Calculated properties

When the reaction Mo(CH2CHCH2)4(g) + (CH3)2NNH2(g) → Mo(s) + 11/3 CH3CHCH2(g) + CH3NCH2(g) + HCN(g) is calculated with CCSD(T) with measured sublimation enthalpies, the reaction enthalpy at 298 K is -1.27 eV.

When the reaction Ni(acac)2(g) + Si2H6(g) → NiSi2(s) + 3 C2H2(g) + 4 CO(g) + 7 H2(g) (acac: acetylacetonate) is calculated with ωB97M-V with measured sublimation enthalpies and rev-vdW-DF2's formation energy of the solid (remark: this method missed its lab check), the reaction enthalpy at 298 K is 8.96 eV.